Computed values

Crystal & Symmetry & System & Functional & Remark & Result \\
\hline
NiMo$_2$O$_7$ & P2$_1$, no. 4 & - & r²SCAN+U & - & V/N 16.6 Å³ per atom \\
Zr2Si2TeSe & P4mm & - & r2SCAN & - & E$_f$ -1.04 eV/atom \\
BaSr2Nb6F20 & C2/c & - & DD-r²SCANH with spin-orbit coupling & - & calculated energy gap 3.56 eV \\
Ir$_4$Sn$_5$ & P-4c2, no. 116 & (112)-oriented surface & r2SCAN & - & workfunction 4.58 eV \\
Sc$_3$Ni$_6$Si$_2$ & Im-3m, no. 229 & - & PBEsol & - & E$_f$ -0.75 eV/atom \\
KCuIr$_2$S$_4$ & P-3m1, no. 164 & - & the study of doping limits (r²SCAN, against HSE06's band edges) & - & p-type doping limit above the VBM 0.20 eV; n-type doping limit below the conduction band minimum 1.67 eV \\
Hg5Ga6O14 & Cmc21 & - & r2SCAN & - & V/N 13.9 Å³ per atom \\
Zr$_3$Mo$_2$N$_6$ & P-6m2, no. 187 & - & r2SCAN & - & V/N 11.0 Å³ per atom \\
HgCd$_2$Te$_3$ & Cmc2$_1$, no. 36 & - & r²SCAN+rVV10 & - & compression modulus 43 GPa \\
InAlGe$_2$Se$_2$ & R3m, no. 160 & (0001)-oriented surface, against: TiO2 & r²SCAN+rVV10 & from the mean of two unlike faces & IE (semilocal DFT) 5.10 eV; electron affinity (semilocal DFT) 4.11 eV \\
marcasite-type cobalt pernitride & - & (101)-oriented surface, slab: large & r2SCAN & - & meta-GGA (r2SCAN) adsorption energy for *F -0.04 eV \\
CuGa & P6$_3$/mmc, no. 194 & - & r²SCAN+rVV10 & - & rigidity modulus 40 GPa; elastic modulus 107 GPa \\